First-principles data

| compound | functional | remark | activation energy (Ea) relative to the adsorbed reactant state [eV] |
|---|---|---|---|
| elementary step TiHBr3* + * → TiBr3* + H* on Al3Ti(110) with Al termination | r²SCAN+rVV10//rev-vdW-DF2 | the same calculation in rev-vdW-DF2 missed its lab check; may include the slab's own magnetism | 0.68 |